First-principles data

Cd2MgZnCl8 (cadmium magnesium zinc chloride), free-standing 2D crystal by PBE → energy of mixing from CdZnCl4 and CdMgCl4 as such sheets 0.673 meV/atom